With DFT-HSE06, we obtain for NiCo2Si3 (10-10) (P-3m1) (t_film = 13.5 Å) a computed band gap of 0.00 eV.
Calculations on Pb4MgSe5 (100) (C2/m) (t_film = 18.3 Å) with DFT-HSE06 yield a computed band gap of 1.36 eV.
Calculations on In3Ni2 (11-20) (P-3m1) (t_film = 6.5 Å) with DFT-HSE06 yield a computed band gap of 0.00 eV.
Calculations on GaZn8Ni6 (0001) (R-3) (t_film = 9.7 Å) with PBEsol+DMFT yield a computed band gap of 0.00 eV.
With HISS, we obtain for a (001) film of ThN (thickness ≈ 13 Å, Ti substituted for the outermost Th) a computed band gap of 0.00 eV.
With DFT-HSE06, we obtain for LuOH (R-3m) a computed band gap of 4.00 eV.
Calculations on a sheet of WReTe4 (P-1) (2 layers) with HSE06+D3(BJ) yield a computed band gap of 0.00 eV.
Calculations on the (001) surface of Ag2Te3 (Immm) (14.9 Å film) with DFT-PBEsol yield a computed band gap of 0.00 eV.
Calculations on a (100) film of Ag5Al3 (about 9 Å thick ({103} on the underlying tetragonal axes), with Pd for the outermost Ag) with HSE12 yield a computed band gap of 0.00 eV.
Calculations on Zr3O2 (10-11) (R-3c) (t_film = 13.8 Å) with DFT (LDA) yield a computed band gap of 0.00 eV.
Calculations on a (110) film of Ir4Cr (approx. thickness: 8 Å, orientation: {210} (parent cubic basis), substitution: Au for outermost Ir) with PBEsol+DMFT yield a computed band gap of 0.00 eV.
With DFT-HSE06, we obtain for La2AsBi (C2/m) a computed band gap of 0.00 eV.